First-principles data

amorphous indium-gallium oxide (1:1 In:Ga), O atom (bonded to 2 In and 1 Ga; 3.59 Å from the defect) at an O vacancy (charge +2; the missing O was bonded to 2 In and 1 Ga; nearest metals In at 2.1 Å, In at 2.7 Å, Ga at 3.0 Å, Ga at 3.1 Å and Ga at 3.2 Å)
functional: LAK on r2SCAN geometries
remark: such values missed their lab check; a learned potential made the glass; includes a lasting rearrangement of the glass
¹⁷O quadrupole coupling C_Q (eQV_zz/h): 5.52 MHz

CH$_{3}$CH$_{2}$CH$_{2}$ adsorbate on the Si/Ti-terminated Ti$_{5}$Si$_{3}$(0001) facet
functional: r2SCAN+rVV10//rev-vdW-DF2
remark: the same calculation in rev-vdW-DF2 missed its lab check; run without spin, with rev-vdW-DF2's change with spin added; the program warned about an electronic state
ΔE$_{f}$ [CH$_{4}$(g)/H$_{2}$(g) reference]: 0.43 eV

gas-phase reaction ZnH(NiPr2) → Zn + HNiPr2
functional: transition-state theory on r2SCAN-D4//PBE0-D3(BJ)
remark: not checked against measurements
log10 of the HPL rate constant k∞ in s⁻¹ at 200 °C: -13.1
log10 of the HPL rate constant k∞ in s⁻¹ at 300 °C: -8.5
log10 of the HPL rate constant k∞ in s⁻¹ at 400 °C: -5.2

orthorhombic tantalum(V) nitride, Ga substitutional on Ta (Ga$_{\mathrm{Ta}}$), Wyckoff position 8f, coordinated by 6 N at 2.09 Å on average
functional: DFT (r2SCAN)
remark: this charge state isn't settled
r$_{min}$(Ga–N), charge state q = +1: 1.93 Å
Ga dopant offset from the lattice site at q = +1: 0.26 Å
r$_{min}$(Ga–N), charge state q = -2: 1.92 Å
Ga dopant offset from the lattice site at q = -2: 0.09 Å

Ta(NH)Br$_{3}$*-to-Ta(HBr)NBr$_{2}$* step on an ε-TaN(10$\bar{1}$1) slab terminated by N atoms
functional: optB88-vdW//rev-vdW-DF2
remark: this method puts whole depositions too far uphill
energy of reaction with all species adsorbed separately: 1.60 eV

gaseous Al(nPr)Cl, name: chloro(propyl)aluminium
functional: CCSD(T)//ωB97X-D3(BJ)
adiabatic ionization potential: 6.59 eV

CH adsorption on Si-terminated MnP-type RhSi(011), axes ordered b < a < c
functional: rev-vdW-DF2
net QTAIM charge on the adsorbate: -1.29 e
ΔΦ upon adsorption (1 adsorbate per 1.58 nm²): -0.11 eV
highest harmonic vibrational frequency of the adsorbate: 3032 1/cm

acid hydrolysis of the Si-N bond in the silicon oxynitride cluster model Si(OSiH$_{3}$)$_{2}$(NH$_{2}$)-NHSiH$_{3}$ by aqueous H$_{3}$O⁺, extra explicit waters: 3, etchant: 1 M, mechanism: associative
functional: B3LYP-D4/C-PCM
remark: this method missed its lab check; ωB97M-V's Si-N barriers are far below those from measured etch rates
ΔG at 25 °C from the lower to the upper of the two points defining the ωB97M-V barrier: 29.3 kJ mol⁻¹